## Ni₂PCl (P4̄m2, #115)
PBE results
lowest optical phonon at the zone centre (negative if imaginary): 114.0 cm⁻¹

## NbTaCSi (R3m, #160), at 2.5 GPa
PBEsol results
density of states within about 0.2 eV of the Fermi level: 0.663 states/eV per atom
mean Fermi velocity: 5.115 10⁵ m/s

## MoHfS4 (P-6m2)
r2SCAN+D3(BJ) results
energy of formation: -1.27 eV/atom

## ScYN₂ (P4/mmm, #123)
LDA results
shear modulus (Hill average): 147.7 GPa
Young's modulus (Hill average): 354.9 GPa
elastic constant C11: 391.0 GPa
elastic constant C12: 107.2 GPa
elastic constant C13: 94.39 GPa
elastic constant C33: 409.2 GPa

## FeSeS (Pmn2₁, #31), -2.4% biaxial strain in the (100) plane
PBEsol results
lowest optical phonon at the zone centre (negative if imaginary): 169.4 cm⁻¹

## Na6O2BrI (P4/mmm)
PBE results
hole mass (harmonic mean over directions): 1.378 m_e

## orthorhombic barium titanate
PW91 results
energy relative to the Pm-3m structure: -9.87 meV/atom

## AuCu₃O₂ (R3̄m, #166)
GW (G0W0@PBE) results
theoretical smallest direct gap: 0.895 eV